LaGa2Al [Cmcm] | r²SCAN | unscreened plasma frequency 3.77 eV | square root of the mean-square Fermi velocity 6.03 ×10⁵ m/s | product of resistivity and mean free path 22.9 ×10⁻¹⁶ Ω m² | ωp,min 2.88 eV | ωp,max 5.09 eV | ρ × λ (best axis) 13.6 ×10⁻¹⁶ Ω m²
NaLi2Co(CO3)(PO4) [P21] | r2SCAN+U shifted to the HSE06 gap | refractive index n along [010] at λ = 589 nm 1.59 | index of refraction at 589 nm along a principal axis tilted 28° from a 1.64 | 589 nm refractive index for polarization 22° off the c-axis 1.67
Zr2NiPdCu2Al2 [P-4m2] | r²SCAN | interband ε2 at 3 eV 12 | interband ε2 at 5 eV 12
C16H28N6O18P4Zn2 [P-1] | r2SCAN+rVV10 | formation energy per atom -0.78 eV atom⁻¹
BaCeAcN3 [P21/m] | r²SCAN | average volume per atom 20.0 Å³ per atom
C22H42Si2 [P-1] | r2SCAN+rVV10 | number of 3p electrons per silicon atom in filled states 2.0 | number of 2p electrons per carbon atom in filled states 3.3 | normalized first moment of the occupied C 2p projected density of states about the VBM -3.97 eV | number of 1s electrons per hydrogen atom in filled states 0.8 | normalized first moment of the occupied H 1s projected density of states about the VBM -4.78 eV
Ni5Pd12Pt [C2/m] | r²SCAN | calculated E_gap 0.00 eV
Nd2NiGa12 [P4/nbm] | r²SCAN | electronic DOS at the Fermi energy 0.23 per eV per atom
Ba2SrSeO6 [Fm-3m] | r²SCAN | density of states effective mass for electrons 0.54 m_e | conduction band effective density of states Nc at 300 K 9.9e+18 cm^-3 | ΔE to next CB 1.64 eV | effective hole mass 2.9 m_e | mh* (DOS) 9.0 m_e | effective density of states in the valence band at 300 K 6.7e+20 cm^-3
SnSbTe2 [P4/mmm] | r2SCAN+rVV10 | calculated E_gap 0.00 eV
FeNi12In3 [P4/mmm] | r²SCAN | on-site magnetic moment m_Fe 3.19 μB
ZrTe4 [P4/mcc] | r2SCAN+rVV10 (remark: metallic, and in good metals electrons carry most of the heat) | electronic part of the thermal conductivity (WF law, r2SCAN, 300 K) 8.1 W m-1 K-1 | Pugh's ductility index (B/G) 1.26 | speed of longitudinal sound waves 3.17 km/s | transverse speed of sound 1.97 km/s | average sound velocity 2.17 km/s | θD 204 K | minimum lattice thermal conductivity κ_min 0.40 W m-1 K-1
Sc8C3As2 [C2/m] | r²SCAN | unscreened plasma frequency 1.67 eV | square root of the mean-square Fermi velocity 1.88 ×10⁵ m/s | product of resistivity and mean free path 36.0 ×10⁻¹⁶ Ω m² | ωp,min 1.24 eV | ωp,max 1.89 eV | ρ × λ (best axis) 28.2 ×10⁻¹⁶ Ω m²
Sc5Ru2 [C2/c] | r²SCAN | bare conduction-electron plasma energy Ep 1.85 eV | lowest bare plasma energy over all polarisations 1.53 eV | lowest bulk plasmon energy 11.80 eV | solar absorptance at zero transmittance 44 % | T_vis of a 10 nm film 21 % | hyperbolic bandwidth 0.00 eV
LiPdRhO4 [Imma] | r²SCAN | effective hole mass along the crystallographic c axis 1.5 m_e | m*h,b 1.5 m_e | hole effective mass along the a axis 5.0 m_e
Ir2ZnSi [Fm-3m] | r²SCAN | C_abs/V of a small sphere in water (400–700 nm) 13 μm²/μm³ | C_abs/V of a small sphere in water (700–1350 nm) 6.3 μm²/μm³
C15H23NO5 [P1] | r2SCAN+rVV10 | average C Bader charge 0.39 e | average H Bader charge 0.06 e | average O Bader charge -1.17 e | average N Bader charge -1.33 e
KSnSbTe3 [P21/m] | r2SCAN+rVV10 | EFG Vzz (K) -0.82 ×10²¹ V/m² | EFG asymmetry parameter η at the K site 0.15 | absolute value of the nuclear quadrupole coupling constant of potassium 1.20 MHz | highest NQR transition frequency for K 0.600 MHz | EFG Vzz (Sn) -9.53 ×10²¹ V/m² | EFG asymmetry parameter η at the Sn site 0.01
Ti2NbFe3 [P4/mmm] | r²SCAN | EFG Vzz (Ti) -0.16 ×10²¹ V/m² | EFG asymmetry parameter η at the Ti site 0.00 | absolute value of the nuclear quadrupole coupling constant of titanium 0.971 MHz | highest NQR transition frequency for Ti 0.208 MHz | EFG Vzz (Nb) 0.56 ×10²¹ V/m² | EFG asymmetry parameter η at the Nb site 0.00
GaSbS [Cmc21] | r2SCAN+rVV10 (remark: elastically unstable) | 11 component of the elastic stiffness tensor in Voigt notation 108 GPa | 12 component of the elastic stiffness tensor in Voigt notation 8.7 GPa | 13 component of the elastic stiffness tensor in Voigt notation 17.8 GPa | 22 component of the elastic stiffness tensor in Voigt notation 98.7 GPa | 23 component of the elastic stiffness tensor in Voigt notation 19.5 GPa | 33 component of the elastic stiffness tensor in Voigt notation 83.8 GPa
Ir4InSn6 [I-42m] | r²SCAN | interband ε2 at 0.5 eV 50 | interband ε2 at 0.75 eV 21 | interband ε2 at 1 eV 17 | interband ε2 at 1.25 eV 15 | interband ε2 at 1.5 eV 15 | interband ε2 at 2 eV 12
SrCr6Ge6 [Amm2] | r²SCAN | number of 3d electrons per chromium atom in filled states 5.0 | occupied Cr 3d band center relative to the Fermi level -2.25 eV | number of 4s electrons per germanium atom in filled states 1.5 | occupied Ge 4s band center relative to the Fermi level -8.80 eV | number of 4p electrons per germanium atom in filled states 3.0 | occupied Ge 4p band center relative to the Fermi level -3.15 eV
V5P2N [Pbam] | r²SCAN | bare conduction-electron plasma energy Ep 1.91 eV | lowest bare plasma energy over all polarisations 1.55 eV | lowest bulk plasmon energy 21.29 eV | LSPR quality factor −ε′/ε″ (λ = 633 nm) 0.07 | solar absorptance at zero transmittance 37 % | T_vis of a 10 nm film 17 %
AcIn(PO4)2 [P-3] | r²SCAN | average In Bader charge 2.14 e | average Ac Bader charge 2.43 e | average P Bader charge 3.88 e | average O Bader charge -1.54 e
Zr6FeAl2 [P-62m] | r²SCAN | Curie-Weiss temperature θCW 250 K
Na2Ag2HfTe4 [C2/m] | r2SCAN+rVV10 | unscreened plasma frequency 0.37 eV | square root of the mean-square Fermi velocity 2.26 ×10⁵ m/s | product of resistivity and mean free path 856 ×10⁻¹⁶ Ω m² | ωp,min 0.17 eV | ωp,max 0.57 eV | ρ × λ (best axis) 405 ×10⁻¹⁶ Ω m²
CsTlMoBr6 [P-31c] | r2SCAN+U+rVV10 | EFG Vzz (Mo) -0.18 ×10²¹ V/m² | EFG asymmetry parameter η at the Mo site 0.00 | absolute value of the nuclear quadrupole coupling constant of molybdenum 0.096 MHz | highest NQR transition frequency for Mo 0.029 MHz | EFG Vzz (Br) -22.7 ×10²¹ V/m² | EFG asymmetry parameter η at the Br site 0.67
Ba3SrU2O9 [C2] | r2SCAN+U | 11 component of the elastic stiffness tensor in Voigt notation 148 GPa | 12 component of the elastic stiffness tensor in Voigt notation 75.0 GPa | 13 component of the elastic stiffness tensor in Voigt notation 77.7 GPa | 22 component of the elastic stiffness tensor in Voigt notation 187 GPa | 23 component of the elastic stiffness tensor in Voigt notation 74.8 GPa | 33 component of the elastic stiffness tensor in Voigt notation 160 GPa
Fr2MnV2O6Br2 [Cmm2] | r2SCAN+U | average volume per atom 23.1 Å³ per atom
Y4CS3 [Cmmm] | r²SCAN | EFG Vzz (C) 0.13 ×10²¹ V/m² | EFG asymmetry parameter η at the C site 0.48
B2 thorium monoselenide | r²SCAN | reflectivity (450 nm) 26 % | reflectivity (550 nm) 38 % | reflectivity (633 nm) 54 % | reflectivity (650 nm) 53 %
Y6BiAs2P3 [C2/m] | r²SCAN | formation energy per atom -1.69 eV atom⁻¹